DFT results

RPBE on r2SCAN geometries predicts that W replacing Ti in TiC (space group Fm-3m) (remark: not checked against measurements) has a dissolution energy of W with elemental bulk W and Ti as reference states of 0.79 eV.
HSE06 hybrid DFT gives Mo replacing Hf in monoclinic HfO2 (space group P2_1/c) (μ_tot(q = +1) = 1 μB, μ_tot(q = 0) = 2 μB) a charge-state transition level (+1/0) referenced to the VBM of 2.61 eV and a charge-state transition level (+1/0) under the CBM of 3.11 eV.
HSE06-D3(BJ)//r2SCAN+rVV10 predicts that the etch reaction YF3(s) + NH3(g) → YF3(NH3)(g) of YF3 (bulk) (space group Pnma) (remark: only r2SCAN+rVV10 has a lab check's verdict) has an overall reaction energy, normalized per atom removed of 3.16 eV.
HSE06 hybrid DFT predicts that interstitial H in a-InGaZnO4 at a reduced density of 4.75 g/cm³ (EF = E_CBM, μ = ½E(H2)) (remark: a learned potential made the glass; not checked against measurements; some of its traps are shallow in r2SCAN, and may ionise in a larger cell) has a standard deviation of the defect formation energy across sites (q = -1) of 0.35 eV.
transition-state theory on optB88-vdW//r2SCAN+rVV10 gives the reaction O-H* + AlEt3 → O-AlEt2* + C2H6 (AlEt3 = triethylaluminium) on a-SiO2 (4.1 OH/nm²) (1.45 nm² slab cell, gas phase at 10 Pa) (remark: r2SCAN+rVV10 missed its lab check on sticking probabilities; one patch of a glass that a learned potential made; the slab has a lower form) an activation energy for reaction out of the adsorbed state from the Arrhenius equation at 250 °C of 0.05 eV, a log k (base 10, k in s⁻¹) for the surface reaction from the adsorbed state at 250 °C of 12.9, a log10 of the reverse rate constant in s⁻¹ at 250 °C of -6.5 and a decadic logarithm of the reaction probability per incident molecule at 250 °C of 0.0.
rev-vdW-DF2 predicts that CN adsorbed on the Al-terminated Al3Ta(110) surface (remark: this method missed its lab check) has an energy of formation from CH4(g), NH3(g) and H2(g) of 2.27 eV.
r2SCAN+rVV10 gives the reaction [C5H6O2]H* + HfCl4 → [C5H6O2]HfCl3* + HCl at a full inhibitor layer of acetylacetone (enol) (bound by Hacac → C5H7O2* + ½ H2; 2.5 per nm²) on clean ruthenium (0001) surface (1.57 nm² surface unit cell) a Bader charge of the reacting O atom at the transition state of -1.26 e, a Bader charge of the reacting H atom at the transition state of 0.42 e, a Bader charge of the reacting Hf atom at the transition state of 2.53 e and a Bader charge of the reacting Cl atom at the transition state of -0.41 e.
r2SCAN meta-GGA gives an O atom (neighbours Zn at 2.04 Å (which has 4 O), In at 2.16 Å (5 O), In at 2.25 Å (5 O), In at 2.27 Å (6 O); 2.88 Å from the defect) at an O vacancy (charge 0; the missing O was bonded to 2 In and 2 Ga; nearest metals Ga at 1.5 Å, Ga at 1.9 Å, In at 2.4 Å, In at 2.5 Å and Zn at 3.5 Å) in In-Ga-Zn oxide (amorphous, 4:2:3 metal atomic ratio) (remark: such values missed their lab check; a learned potential made the glass; it may ionize in a larger cell) a NQCC C_Q for ¹⁷O of -2.03 MHz and a quadrupolar asymmetry parameter ηQ of 0.43.
r2SCAN (VASP) predicts that substitutional Se on the Si site at the (6,2) double Shockley stacking fault on the (0001) plane in SiC (space group P6_3mc) (4H polytype, Zhdanov notation read towards the Si face, charge state 0) has a Q_Bader(Se), site nearest the fault plane of 0.5 e, a minimum Se–C separation for the site nearest the fault plane of 1.947 Å, a distance of the Se atom from its nominal position when occupying the site nearest the fault plane of 0.48 Å, a Bader charge of Se far from the fault of 0.7 e, a d_min(Se–C) far from the fault of 1.989 Å and a distance of the Se atom from its ideal site in the bulk-like region far from the fault of 0.05 Å.
r2SCAN meta-GGA predicts that Cu substituting for Al at the Σ3 (112)[1-10] symmetric tilt grain boundary in RhAl with the CsCl structure (ground-state solute position, one solute per 0.87 nm² of boundary) has a minimum Cu-Al distance from the solute of 2.45 Å, a minimum Cu-Rh distance from the solute of 2.60 Å, a Q_Bader(Cu solute) of -0.08 e and a site volume of the Cu solute from Voronoi tessellation of 13.8 Å^3.
r2SCAN+rVV10 predicts that t-ZrO2:Sc (P42/nmc) with 6.25% Sc on the cation sublattice and 1.56% charge-compensating V_O on the O sublattice (polar-phase (001) in-plane lattice, ε∥ = -1%, this phase in its lowest-energy epitaxial orientation, single quasirandom Zr30Sc2O63 supercell) (remark: not checked against measurements) has a mean high-frequency relative permittivity of 5.06.
r2SCAN meta-GGA gives slip by 1/3[11-20] on (0001) in HfB2 (space group P6/mmm) (between atomic planes 1.74 Å apart) (remark: not checked against measurements) an unstable stacking energy, atoms relaxed only perpendicular to the fault plane of 3596 mJ/m², a normalised shear displacement at the peak of the γ-line, out-of-plane relaxation only of 0.5 and an ideal shear strength (atoms relaxed only normal to the slip plane) of 40.74 GPa.